triclinic NiGeO₂ (space group P1, no. 1) by r2SCAN+U -> heat of formation -1.08 eV per atom
rhombohedral Ba₂CrTaS₆ (space group R3̄m, no. 166) by r²SCAN -> heat of formation -1.67 eV per atom
triclinic PdSb₂F₁₂ (space group P1̄, no. 2) by r2SCAN+rVV10 -> heat of formation -2.24 eV per atom
LaV(PO4)2 (space group C2) by r2SCAN+U -> heat of formation -2.96 eV per atom
defect chalcopyrite HgGa₂Te₄ by r2SCAN+rVV10 -> heat of formation -0.35 eV per atom
B8 BeTe by r²SCAN -> heat of formation 0.10 eV per atom
monoclinic Pb₃ZrTi₂O₉ (space group Cm, no. 8) by r²SCAN -> heat of formation -2.59 eV per atom
triclinic AgB₂S₄O₁₆ (space group P1̄, no. 2) by r²SCAN -> heat of formation -1.46 eV per atom
Zn2FeSbO6 (space group R3) by r2SCAN+U -> heat of formation -1.69 eV per atom
monoclinic TeO₃ (space group C2/m, no. 12) by r2SCAN+rVV10 -> heat of formation -0.94 eV per atom; vs lab value: TeO3 (R-3c): formation enthalpy = -348 kJ/mol (298 K)
rhombohedral TlLuSe₂ (space group R3̄m, no. 166) by r2SCAN+rVV10 -> heat of formation -1.54 eV per atom
orthorhombic Hf₃O₃N₂ (space group Cmcm, no. 63) by r²SCAN -> heat of formation -2.96 eV per atom
Ba2Zn2O2TeSe (space group P3m1) by r²SCAN -> heat of formation -1.90 eV per atom
BaAl2S4 (space group Cccm) by r2SCAN+rVV10 -> heat of formation -1.74 eV per atom
orthorhombic Sr₅P₄ (space group Cmce, no. 64) by r2SCAN+rVV10 -> heat of formation -1.30 eV per atom
spinel Hf₃N₄ by r²SCAN -> heat of formation -1.86 eV per atom